First-principles data

Compound; Space group; Case; Theory; Remark; Result
AlMe3 adsorbed on bare β-Si3N4(0001); -; coverage 0.67 per nm², intact; RPA@PBEsol//r²SCAN+rVV10; "not checked against measurements; counts from the monomer, though the vapour can be largely dimers; the surface is metastable, as it has a lower form; at best metastable, as a reacted form is lower in r2SCAN+rVV10"; binding energy to the surface (negative if bound) -2.50 eV
an extra V atom in amorphous W2N; -; relaxed from the largest voids, mean over sites; r²SCAN; a learned potential made the glass; "electrons lost by V at the lowest-barrier hop's transition state (Bader analysis) 1.43 e; volume of the Bader basin of V at the easiest hop's saddle 9.2 Å³; magnetic moment on V at the transition state for the lowest-energy-barrier hop 0.7 Bohr magnetons; nearest-neighbor distance of V at the saddle point of the lowest-barrier hop 1.96 angstrom"
Hf₀.₅Zr₀.₅O₂:Si (6.25 cat%) in the monoclinic P21/c phase; -; clamped to the polar phase's (111) plane at -3% biaxial strain, in its own lowest orientation, one quasi-random Hf15Zr15Si2O64 cell; r²SCAN+rVV10; the monoclinic phase is strongly distorted; "⟨Z*⟩ of Si 4.14 e; ⟨Z*⟩ of Hf 5.17 e; ⟨Z*⟩ of Zr 5.25 e; ⟨Z*⟩ of O -2.57 e"
Hacac (enol) on bare In₀.₅Ga₀.₅As(110); -; coverage 0.69 per nm², intact; RPBE-D3//r²SCAN+rVV10; "the same calculation in r2SCAN+rVV10 missed its lab check; the alloy is an ordered stand-in"; binding energy to the surface (negative if bound) -0.71 eV
low-density a-InGaZnO₄ model with ρ = 5.24 g·cm⁻³; -; "Zn atom (bonded to 4 O; 3.59 Å from the defect) at an O vacancy holding one H (charge +1; as H on metal; the missing O was bonded to 1 In, 1 Ga and 1 Zn; nearest metals In at 2.1 Å, Zn at 2.4 Å, Ga at 3.3 Å, In at 3.5 Å and Zn at 3.7 Å)"; r²SCAN; "not checked against measurements; a learned potential made the glass; includes a lasting rearrangement of the glass; without the cell's charged background, about 0.2 eV higher per unit of positive charge; with the core hole its sign may differ"; "Zn 1s BE shift (initial state only) vs. mean Zn BE of the defect-free film 0.01 eV; initial-state contribution to the Zn 1s binding energy shift, referenced to the same atom with no defect present -0.04 eV"
H₃PO₄-mediated Si–O bond scission in aqueous Si(OH)₃-OTi(OH)₃ (a molecular model of titanium silicate); -; 3 further explicit waters, etchant at 1 mol/L, associative path; r²SCAN-D4/SMD//B3LYP-D4; "this method missed its lab check; a lower path may exist; the metal has fewer neighbors than in many solids, so may react far more easily than its film; the metal may hold too few waters; forms with a further bridge, which can be much lower, were left out"; "activation free energy at 25 °C (largest rise from the reactants or any earlier minimum) 65.3 kJ mol⁻¹; decadic logarithm of the Eyring–Polanyi rate per bond in s⁻¹ at 25 °C with etchant at 1 mol dm⁻³ 1.4"
bare monoclinic HfO2(001); -; ordered monolayer of the thiol C11H24OS (R-SH → RS* + H*, R = 11-hydroxyundecyl, H* on a surface anion), 2.53 molecules per nm², 2 per cell; rev-vdW-DF2; "this kind of calculation missed its lab check; includes a rearrangement of the surface"; coating thickness t (highest atom of the surface before coating to highest atom of the monolayer, H ignored) 7.9 angstrom
reaction Rh(cod)Cp(g) + 13 HCOOH(g) → Rh(s) + 26 CO(g) + 43/2 H2(g); -; cod: 1,5-cyclooctadiene; RPBE//rev-vdW-DF2; this method missed its lab check, putting depositions too far uphill; "reaction energy (electronic) 27.07 eV; free energy of reaction, ΔGr, at 200 °C and a partial pressure of 1 bar for each gas -0.94 eV; free energy of reaction, ΔGr, at 300 °C and a partial pressure of 1 bar for each gas -5.61 eV; free energy of reaction, ΔGr, at 400 °C and a partial pressure of 1 bar for each gas -10.32 eV"
surface reaction HCHO(ads) → CH₂(ads) + O(ads) on ScSi(010) with mixed Sc/Si termination (c < a < b); -; -; optB88-vdW//rev-vdW-DF2; the same calculation in rev-vdW-DF2 missed its lab check; "energy barrier for the surface reaction from the adsorbed initial state 1.07 eV; apparent activation energy relative to the gas-phase reactant -1.14 eV"
monoclinic zirconium(IV) oxide; P2₁/c, #14; H-vacancy pair (Hᵢ–V(O)), charge -1, on the O site with 4 Zr at 2.15 to 2.27 Å; r²SCAN; -; "Q_Zr (Bader, single atom at r = 3.3 Å from the defect centre) 2.63 e; Q_O (Bader, single atom at r = 3.4 Å from the defect centre) -1.36 e; Q_O (Bader, single atom at r = 3.7 Å from the defect centre) -1.36 e; mean Bader charge per atom for 2 O atoms lying 4.0 Å from the defect center -1.30 e; Q_Zr (Bader, single atom at r = 4.4 Å from the defect centre) 2.66 e"
4-atom ruthenium cluster supported on hydroxylated α-Al₂O₃(0001) bearing 15.3 bridging OH per square nanometre; -; unreacted with the surface; PBEsol; "the same calculation in r2SCAN+rVV10 missed its lab check; its magnetic state differs between methods; the flat form isn't level"; energy of the heaped or upright form less the flat-lying form -0.46 eV
gaseous ZnEt(vinyl); -; name: ethyl(vinyl)zinc; r²SCAN-D4//ωB97X-D3(BJ); "not checked against measurements; the ion is at best metastable"; "electron affinity E(optimized neutral) − E(optimized anion) -0.27 eV; vertical detachment energy of the anion 0.38 eV"